Computed values

Q: What does r2SCAN+rVV10 shifted to the HSE06 gap give for cesium bismuth bromide (No. 164)?
A: The n∞ is 2.07, the high-frequency dielectric constant is 4.28, the index of refraction at 589 nm is 2.20, the Δn(λ → ∞) is 0.004, the refractive-index anisotropy at 589 nm is 0.011 and the Abbe number is 10.

Q: What does r2SCAN+rVV10 shifted to the HSE06 gap give for Sn3Se2Cl2 (No. 12)?
A: The n∞ is 3.13, the high-frequency dielectric constant is 9.80, the index of refraction at 589 nm is 4.01, the Δn(λ → ∞) is 0.760, the refractive-index anisotropy at 589 nm is 1.728 and the direct absorption onset at α = 1 μm⁻¹ is 1.50 eV.

Task: estimate the r2SCAN shifted to the HSE06 gap result for AlBiSr2O6 (No. 14).
Answer: n∞ 2.06, high-frequency dielectric constant 4.24, index of refraction at 589 nm 2.16, Δn(λ → ∞) 0.018, refractive-index anisotropy at 589 nm 0.018 and direct absorption onset at α = 1 μm⁻¹ 2.89 eV

Q: What does r2SCAN+rVV10 shifted to the HSE06 gap give for Au3Rb3Sb2 (No. 166)?
A: The n∞ is 2.98, the high-frequency dielectric constant is 8.86, the index of refraction at 589 nm is 4.11, the Δn(λ → ∞) is 0.027, the refractive-index anisotropy at 589 nm is 0.007 and the direct absorption onset at α = 1 μm⁻¹ is 1.86 eV.

Task: estimate the r2SCAN+rVV10 shifted to the HSE06 gap result for GaLaSe2 (No. 8).
Answer: n∞ 3.34, high-frequency dielectric constant 11.2, index of refraction at 589 nm 4.28, Δn(λ → ∞) 0.331, refractive-index anisotropy at 589 nm 0.390 and direct absorption onset at α = 1 μm⁻¹ 1.56 eV

Q: What does r2SCAN shifted to the HSE06 gap give for K3Cr4O12(PO4) (Cc)?
A: The n∞ is 1.84, the high-frequency dielectric constant is 3.37, the index of refraction at 589 nm is 1.89, the Δn(λ → ∞) is 0.140, the refractive-index anisotropy at 589 nm is 0.158 and the Abbe number is 20.

Q: What does r2SCAN shifted to the HSE06 gap give for Ba4TiIr2O10 (Cmc21)?
A: The n∞ is 2.31, the high-frequency dielectric constant is 5.36, the index of refraction at 589 nm is 2.22, the Δn(λ → ∞) is 0.207, the refractive-index anisotropy at 589 nm is 0.311 and the direct absorption onset at α = 1 μm⁻¹ is 1.76 eV.

Task: estimate the r2SCAN shifted to the HSE06 gap result for In4SnS8 (R3m).
Answer: n∞ 2.54, high-frequency dielectric constant 6.46, index of refraction at 589 nm 2.75, Δn(λ → ∞) 0.022, refractive-index anisotropy at 589 nm 0.022 and direct absorption onset at α = 1 μm⁻¹ 2.16 eV

Q: What does r2SCAN shifted to the HSE06 gap give for TiSr2GeO6 (No. 225)?
A: The n∞ is 2.08, the high-frequency dielectric constant is 4.31, the index of refraction at 589 nm is 2.13, the Abbe number is 28, the direct absorption onset at α = 1 μm⁻¹ is 4.52 eV and the calculated optical absorption onset relative to Eg is 0.13 eV.

Task: estimate the r2SCAN shifted to the HSE06 gap result for CsSF5 (No. 11).
Answer: n∞ 1.50, high-frequency dielectric constant 2.24, index of refraction at 589 nm 1.51, Δn(λ → ∞) 0.109, refractive-index anisotropy at 589 nm 0.115 and Abbe number 60

Experimentally, K2Cr2O7 (P-1) has a refractive index of 1.738 (at 589 nm).
Task: estimate the r2SCAN shifted to the HSE06 gap result for potassium dichromate (No. 15).
Answer: n∞ 1.91, high-frequency dielectric constant 3.64, index of refraction at 589 nm 1.98, Δn(λ → ∞) 0.086, refractive-index anisotropy at 589 nm 0.092 and Abbe number 18

Q: What does r2SCAN+rVV10 shifted to the HSE06 gap give for PbLi6I8 (No. 225)?
A: The n∞ is 2.14, the high-frequency dielectric constant is 4.59, the index of refraction at 589 nm is 2.24, the Abbe number is 17, the direct absorption onset at α = 1 μm⁻¹ is 4.04 eV and the calculated optical absorption onset relative to Eg is 0.36 eV.

Task: estimate the r2SCAN+rVV10 shifted to the HSE06 gap result for ZrAg2Te3 (No. 12).
Answer: n∞ 3.50, high-frequency dielectric constant 12.3, index of refraction at 589 nm 3.93, Δn(λ → ∞) 0.291, refractive-index anisotropy at 589 nm 0.639 and direct absorption onset at α = 1 μm⁻¹ 1.11 eV

Task: estimate the r2SCAN+rVV10 shifted to the HSE06 gap result for C10H7Cu3I2N2S (C2/m).
Answer: n∞ 2.19, high-frequency dielectric constant 4.79, index of refraction at 589 nm 2.40, Δn(λ → ∞) 0.439, refractive-index anisotropy at 589 nm 0.576 and direct absorption onset at α = 1 μm⁻¹ 2.52 eV

Task: estimate the r2SCAN+rVV10 shifted to the HSE06 gap result for C12H11Br2NO2 (No. 2).
Answer: n∞ 1.91, high-frequency dielectric constant 3.64, index of refraction at 589 nm 2.04, Δn(λ → ∞) 0.668, refractive-index anisotropy at 589 nm 0.917 and direct absorption onset at α = 1 μm⁻¹ 2.97 eV

Task: estimate the r2SCAN+rVV10 shifted to the HSE06 gap result for Ba8As4Br3Cl (R-3m).
Answer: n∞ 2.37, high-frequency dielectric constant 5.63, index of refraction at 589 nm 2.73, Δn(λ → ∞) 0.023, refractive-index anisotropy at 589 nm 0.010 and direct absorption onset at α = 1 μm⁻¹ 1.77 eV

Task: estimate the r2SCAN shifted to the HSE06 gap result for AgSnAsS4 (Imma).
Answer: n∞ 3.12, high-frequency dielectric constant 9.72, index of refraction at 589 nm 3.71, Δn(λ → ∞) 0.059, refractive-index anisotropy at 589 nm 0.043 and direct absorption onset at α = 1 μm⁻¹ 1.73 eV

Task: estimate the r2SCAN shifted to the HSE06 gap result for Hg2Li3SbO6 (No. 12).
Answer: n∞ 2.07, high-frequency dielectric constant 4.29, index of refraction at 589 nm 2.16, Δn(λ → ∞) 0.149, refractive-index anisotropy at 589 nm 0.187 and direct absorption onset at α = 1 μm⁻¹ 2.72 eV

Q: What does r2SCAN+rVV10 shifted to the HSE06 gap give for Sc2Sr3O5Br2 (No. 139)?
A: The n∞ is 1.90, the high-frequency dielectric constant is 3.61, the index of refraction at 589 nm is 1.93, the Δn(λ → ∞) is 0.001, the refractive-index anisotropy at 589 nm is 0.001 and the Abbe number is 42.

Task: estimate the r2SCAN+rVV10 shifted to the HSE06 gap result for GaMgCsBr4 (No. 11).
Answer: n∞ 1.88, high-frequency dielectric constant 3.53, index of refraction at 589 nm 1.94, Δn(λ → ∞) 0.066, refractive-index anisotropy at 589 nm 0.089 and Abbe number 19

Task: estimate the r2SCAN shifted to the HSE06 gap result for RbBeUS4 (P21/m).
Answer: n∞ 2.83, high-frequency dielectric constant 8.00, index of refraction at 589 nm 2.93, Δn(λ → ∞) 0.696, refractive-index anisotropy at 589 nm 0.658 and direct absorption onset at α = 1 μm⁻¹ 1.01 eV

Q: What does r2SCAN shifted to the HSE06 gap give for La2Fe2S5 (Cmc21)?
A: The n∞ is 2.87, the high-frequency dielectric constant is 8.26, the index of refraction at 589 nm is 3.94, the Δn(λ → ∞) is 0.483, the refractive-index anisotropy at 589 nm is 2.585 and the direct absorption onset at α = 1 μm⁻¹ is 2.00 eV.

Task: estimate the r2SCAN shifted to the HSE06 gap result for PdK2O2 (No. 71).
Answer: n∞ 1.97, high-frequency dielectric constant 3.89, index of refraction at 589 nm 2.03, Δn(λ → ∞) 0.278, refractive-index anisotropy at 589 nm 0.322 and Abbe number 23

In experiments on SrTiO3 (Pm-3m), the refractive index is 2.41 (visible light) and the electronic permittivity is 6.2 (from n squared). In experiments on SrTiO3 (phase not stated), the size of the birefringence is 0.001 (single crystal, 99% 18O-substituted, ferroelectric, approximate low-temperature maximum, zero field, rotating analyzer).
Task: estimate the r2SCAN shifted to the HSE06 gap result for tetragonal strontium titanate.
Answer: n∞ 2.23, high-frequency dielectric constant 4.97, index of refraction at 589 nm 2.32, Δn(λ → ∞) 0.001, refractive-index anisotropy at 589 nm 0.001 and Abbe number 18

Q: What does r2SCAN+rVV10 shifted to the HSE06 gap give for Li2Pu2Br7 (P-1)?
A: The n∞ is 2.06, the high-frequency dielectric constant is 4.24, the index of refraction at 589 nm is 1.70, the Δn(λ → ∞) is 0.945, the refractive-index anisotropy at 589 nm is 0.159 and the direct absorption onset at α = 1 μm⁻¹ is 0.70 eV.

Q: What does r2SCAN shifted to the HSE06 gap give for AuNa5As2 (No. 166)?
A: The n∞ is 2.81, the high-frequency dielectric constant is 7.88, the index of refraction at 589 nm is 3.80, the Δn(λ → ∞) is 0.867, the refractive-index anisotropy at 589 nm is 2.270 and the direct absorption onset at α = 1 μm⁻¹ is 1.57 eV.

Task: estimate the r2SCAN shifted to the HSE06 gap result for CdCr2SeS3 (Imm2).
Answer: n∞ 2.81, high-frequency dielectric constant 7.90, index of refraction at 589 nm 3.25, Δn(λ → ∞) 0.007, refractive-index anisotropy at 589 nm 0.033 and direct absorption onset at α = 1 μm⁻¹ 2.19 eV

Q: What does r2SCAN+rVV10 shifted to the HSE06 gap give for SrNa6I8 (No. 225)?
A: The n∞ is 1.86, the high-frequency dielectric constant is 3.46, the index of refraction at 589 nm is 1.91, the Abbe number is 25, the direct absorption onset at α = 1 μm⁻¹ is 4.80 eV and the calculated optical absorption onset relative to Eg is 0.02 eV.

Task: estimate the r2SCAN shifted to the HSE06 gap result for ZnAgF3 (No. 127).
Answer: n∞ 1.64, high-frequency dielectric constant 2.70, index of refraction at 589 nm 1.66, Δn(λ → ∞) 0.001, refractive-index anisotropy at 589 nm 0.001 and Abbe number 51

Task: estimate the r2SCAN shifted to the HSE06 gap result for Dy3ONS2 (C2/m).
Answer: n∞ 2.32, high-frequency dielectric constant 5.40, index of refraction at 589 nm 2.42, Δn(λ → ∞) 0.038, refractive-index anisotropy at 589 nm 0.046 and Abbe number 18

Q: What does r2SCAN shifted to the HSE06 gap give for CeNa2Rb3F9 (No. 164)?
A: The n∞ is 1.46, the high-frequency dielectric constant is 2.12, the index of refraction at 589 nm is 1.47, the Δn(λ → ∞) is 0.019, the refractive-index anisotropy at 589 nm is 0.022 and the Abbe number is 50.

Task: estimate the r2SCAN shifted to the HSE06 gap result for GdLiP2S6 (No. 2).
Answer: n∞ 2.30, high-frequency dielectric constant 5.29, index of refraction at 589 nm 2.40, Δn(λ → ∞) 0.211, refractive-index anisotropy at 589 nm 0.236 and Abbe number 17